Computed values

CCSD(T)//ωB97X-D3(BJ) gives bond scission in a free TaF4(NH2) molecule to form TaF4 and NH2 (remark: not checked against measurements) a bond dissociation energy at 0 K of 4.23 eV.
RPBE + harmonic transition-state theory on rescaled r²SCAN geometries and vibrations gives interstitial C diffusion in tetragonal AlN2Ti (#141) (C on the N site with that N atom displaced, fastest direction, in the (001) plane, 1 bar each of CH4 and H2, dilute limit, no compound formation) (remark: not checked against measurements) a log10 of the permeability in atoms/(m s) (100 °C) of -71.3, a log10 of the permeability in atoms/(m s) (400 °C) of -27.3 and a log10 of the permeability in atoms/(m s) (800 °C) of -6.7.